## NiMo3Ta2 (R-3m, no. 166)
DFT-r2SCAN results
energy of formation: 0.01 eV per atom

## AlInAu2Se4 (I-4, no. 82)
PET-MAD-S 1.6 (machine-learned potential) results
energy of formation: -0.46 eV per atom

## AlNiTi (P6_3/mmc, no. 194)
DFT-HSE06 results
energy of formation: -0.51 eV per atom

## Al2CuPtAg2 (C2, no. 5)
DFT-r2SCAN results
energy of formation: -0.31 eV per atom

## CoMnB (Ima2, no. 46)
DFT-r2SCAN results
energy of formation: -0.31 eV per atom

## BiAuNaRb (Ama2, no. 40)
r²SCAN+D4 results
energy of formation: -0.40 eV per atom

## GaInZnTe3S (P1, no. 1)
DFT-r2SCAN results
energy of formation: -0.55 eV per atom

## InSbSe2 (R-3m, no. 166)
DFT-r2SCAN results
energy of formation: -0.32 eV per atom

## AlAg6Mg (P-6m2, no. 187)
r²SCAN+D3(BJ) results
remark: doubtful: it includes the strain energy of another functional's geometry
energy of formation: -0.08 eV per atom

## Mn2RhB2 (Cmmm)
PET-OMat-S (machine-learned potential) results
energy of formation: -0.37 eV per atom

## Zr3HfSTe7 (P3m1, no. 156)
rVV10 results
energy of formation: -0.92 eV per atom

## BeK2Rb2P2 (R3m, no. 160)
r²SCAN+D3(BJ)-ATM results
energy of formation: -0.50 eV per atom

## Ba2TaNbO6 (Fm-3m)
TPSS results
remark: doubtful: it includes the strain energy of another functional's geometry
energy of formation: -2.90 eV per atom

## SnZrBa2O6 (Fm-3m, no. 225)
DFT (LDA) results
energy of formation: -3.16 eV per atom

## LiPt2B (P-3m1, no. 164)
DFT (LDA) results
energy of formation: -0.30 eV per atom

## ZnScPO (P4/nmm, no. 129)
DFT-PBEsol results
energy of formation: -1.74 eV per atom